Computed values

RPA@r²SCAN predicts that KLiTa2O6 [R3] (remark: doubtful: it includes the strain energy of another functional's geometry) has an energy of mixing from LiTaO3 and KTaO3 in the R3c structure of 58.33 meV/atom.